Formula  Space group  Case  Functional  Energy relative to the unstrained structure [meV per atom]  Shear stress [GPa]
In₂GaAlO₆  P6̄m2  applied [0001]–[112̄0] shear of +4.5%  PW91  7.070  4.244